Computed values

Q: What does DFT-PBEsol give for NiRh2 (I4/mmm)?
A: The formation energy is 0.05 eV/atom.

Task: estimate the PET-OMat-S (machine-learned potential) result for TiTaS2Se2 (P3m1, no. 156) (remark: doubtful: it includes the strain energy of another functional's geometry).
Answer: formation energy -0.99 eV/atom

Q: What does PET-OMat-S (machine-learned potential) give for Ni3Ti3SiGe2 (P-62m, no. 189)?
A: The formation energy is -0.69 eV/atom.

Q: What does revTPSS give for Pd6AlBBi (P-6, no. 174) (remark: doubtful: it includes the strain energy of another functional's geometry)?
A: The formation energy is -0.41 eV/atom.

Q: What does r2SCAN+rVV10 give for CuAsO (Pnma, no. 62) (remark: doubtful: it includes the strain energy of another functional's geometry)?
A: The formation energy is -0.49 eV/atom.

Q: What does WC give for CoRuB2 (P21/m, no. 11)?
A: The formation energy is -0.28 eV/atom.

Task: estimate the DFT-PBE result for VTiO4 (Cmmm, no. 65).
Answer: formation energy -2.67 eV/atom

Q: What does PW91 give for Y3CdAlS7 (P63) (remark: doubtful: it includes the strain energy of another functional's geometry)?
A: The formation energy is -1.63 eV/atom.

Task: estimate the DFT-PBEsol result for BiScO3 (Pnma).
Answer: formation energy -2.46 eV/atom

Q: What does PET-OMAD-S (machine-learned potential) give for ordered In0.5Ga0.5Se (Pmn21, no. 31)?
A: The formation energy is -0.46 eV/atom.

Q: What does PBE+U give for RhEuSi (Pnma, no. 62)?
A: The formation energy is -0.67 eV/atom.

Q: What does r2SCAN+rVV10 give for Hg2SSe (Amm2) (remark: doubtful: it includes the strain energy of another functional's geometry)?
A: The formation energy is -0.02 eV/atom.

Q: What does DFT-PBEsol give for a freestanding sheet of InBr3 (indium(III) bromide)?
A: The formation energy is -1.01 eV/atom.

Task: estimate the rSCAN result for ordered Sn0.25Ge0.75 (P3m1, no. 156).
Answer: formation energy 0.07 eV/atom

Task: estimate the SevenNet-0 (machine-learned potential) result for TiSiC2 (P3m1, no. 156).
Answer: formation energy -0.25 eV/atom

Task: estimate the DFT (LDA) result for Ag3NaS2 (Fd-3m, no. 227).
Answer: formation energy -0.38 eV/atom